HSE run on Al2O3/Si(001), O atom (bonded to 3 Al at 1.75 to 2.10 Å; 6.9 Å into the amorphous Al2O3 from the interface) in a stack (remark: one small model of the interface) finished: intrinsic-atomic-orbital (IAO) charge of O (ground state) = -0.88 e
HSE run on bilayer of a-HfO2 on top of a-InGa3Zn2O8, O atom (bonded to 2 Ga at 1.86 to 1.98 Å and 1 In at 2.22 Å; 2.5 Å from the defect's centre; 2.4 Å into the amorphous InGa3Zn2O8 from the interface) at an O vacancy (charge +2; 2.5 Å into the amorphous InGa3Zn2O8 from the interface) in a stack (remark: one small model of the interface; includes a wider rearrangement of the stack) finished: intrinsic-atomic-orbital (IAO) charge of O (ground state) = -0.84 e